{"compound": "elemental gallium-I", "system": "(010) surface plane, 11.5-Å-thick slab", "method": "LDA", "remark": "doubtful", "density of states within about 0.2 eV of the Fermi energy [states/eV per atom]": 0.549}
{"compound": "Ru2PAs", "space_group": "Pmc21", "method": "GGA-PBE", "density of states within about 0.2 eV of the Fermi energy [states/eV per atom]": 0.543}
{"compound": "Ti2TaW3", "space_group": "P3m1", "system": "(11-20) surface plane, 6.7-Å-thick slab", "method": "GGA-PBEsol", "density of states within about 0.2 eV of the Fermi energy [states/eV per atom]": 1.248}
{"compound": "CoNiGeSi", "space_group": "Pmc2_1", "system": "(010) surface plane, 11.8-Å-thick slab", "method": "AM05", "density of states within about 0.2 eV of the Fermi energy [states/eV per atom]": 0.389}
{"compound": "Nb2GaC", "space_group": "P63/mmc", "system": "(10-10) surface, 8.0 Å film", "method": "LDA", "density of states within about 0.2 eV of the Fermi energy [states/eV per atom]": 0.664}
{"compound": "MnZnO2", "space_group": "P-6m2", "system": "(11-20) surface plane, 5.3-Å-thick slab", "method": "GGA-PBEsol", "remark": "not the ground state", "density of states within about 0.2 eV of the Fermi energy [states/eV per atom]": 0.185, "spin polarization around the Fermi energy [%]": 64.63, "largest local magnetic moment (spin contribution) [μ_B]": 4.235}
{"compound": "Si3C2Ge", "space_group": "I-4m2", "system": "(100) surface plane, 9.8-Å-thick slab", "method": "GGA-PBE", "density of states within about 0.2 eV of the Fermi energy [states/eV per atom]": 0.138}
{"compound": "WMoN", "space_group": "R3m", "system": "(11-20) surface plane, 4.3-Å-thick slab", "method": "GGA-PBEsol", "density of states within about 0.2 eV of the Fermi energy [states/eV per atom]": 0.797}
{"compound": "Zr2Si3Ge", "space_group": "C2", "system": "(100) surface plane, 9.0-Å-thick slab", "method": "LDA", "density of states within about 0.2 eV of the Fermi energy [states/eV per atom]": 0.478}
{"compound": "Ti2SiGe3", "space_group": "C2", "method": "LDA", "density of states within about 0.2 eV of the Fermi energy [states/eV per atom]": 0.344}
{"compound": "ZrPtGe2", "space_group": "Pmn2_1", "system": "(100) surface plane, 8.2-Å-thick slab", "method": "PW91", "density of states within about 0.2 eV of the Fermi energy [states/eV per atom]": 0.525}
{"compound": "TiNbCu4", "space_group": "Amm2", "system": "(110) surface plane, 7.7-Å-thick slab", "method": "r²SCAN", "density of states within about 0.2 eV of the Fermi energy [states/eV per atom]": 0.674}
{"compound": "orthorhombic nickel monogermanide", "system": "(100) surface plane, 7.9-Å-thick slab", "method": "r²SCAN", "density of states within about 0.2 eV of the Fermi energy [states/eV per atom]": 0.531}
{"compound": "LaCu2", "space_group": "P6/mmm", "method": "GGA-PBEsol", "density of states within about 0.2 eV of the Fermi energy [states/eV per atom]": 0.607, "mean carrier speed at the Fermi energy [10⁵ m/s]": 5.447}
{"compound": "TaCu", "space_group": "R-3m", "method": "WC", "density of states within about 0.2 eV of the Fermi energy [states/eV per atom]": 0.764, "mean carrier speed at the Fermi energy [10⁵ m/s]": 5.256}
{"compound": "HfTiVN3", "space_group": "P3m1", "system": "(11-20) surface plane, 7.7-Å-thick slab", "method": "r2SCAN+rVV10", "remark": "doubtful", "density of states within about 0.2 eV of the Fermi energy [states/eV per atom]": 0.587}